ωB97M-V without VV10//ωB97X-D3(BJ) gives gaseous Mo(CO)(PMe3) (name: carbonyl(trimethylphosphine)molybdenum) (remark: not checked against measurements) an isotropic static electronic polarizability of 21.1 Å³.

ωB97M-V without VV10//ωB97X-D3(BJ) gives gaseous PtF (name: platinum monofluoride) (remark: not checked against measurements) an isotropic static electronic polarizability of 4.78 Å³.